{"compound": "Ge2 S1 Se1", "system": "neutral vacancy on the Ge sublattice (next to 2 S and 1 Se) in a sheet, periodic cell with 36 atoms", "method": "PBEsol", "vacuum work function [eV]": 4.8}
{"compound": "cobalt (Co)", "space_group": "Fm-3m", "system": "(001) facet, 5.2 Å thick film", "expt.": "Co (fcc, Fm-3m): work function = 5 eV", "method": "PBEsol", "vacuum work function [eV]": 4.9}
{"compound": "Fe2 Mn1 (010)", "space_group": "Cmmm", "system": "6.0 Å thick film", "method": "PBE", "remark": "doubtful", "vacuum work function [eV]": 4.7}
{"compound": "gallium selenide (GaSe)", "system": "Ga-site Hg in a sheet, -1% in-plane biaxial strain, 12.5% Hg doping", "method": "PBE+D3(BJ)", "remark": "doubtful", "vacuum work function [eV]": 5.8}
{"compound": "Co4 Cu1 (001)", "space_group": "Immm", "system": "18.2 Å thick film", "method": "PBE", "vacuum work function [eV]": 4.0}
{"compound": "Pt1 W1 (001)", "space_group": "Pmma", "system": "19.9 Å thick film", "method": "r2SCAN", "vacuum work function [eV]": 5.2}
{"compound": "N4 Nb3 Ta1 (11-20)", "space_group": "P-6m2", "system": "5.9 Å thick film", "method": "PBEsol", "vacuum work function [eV]": 3.9}
{"compound": "PdNiSi2", "space_group": "Pmn21", "system": "(100) surface, 11.9 Å film", "method": "LDA", "vacuum work function [eV]": 4.9}